DFT results

[DFT (PBEsol)] Y5CuIn4(110) slab (P4/mmm), 7.4 Å film: surface energy = 1.04 J/m2